## calcium manganese arsenide Ca2MnAs2 (Cmc21)
r²SCAN results
theoretical electronic band gap: 1.32 eV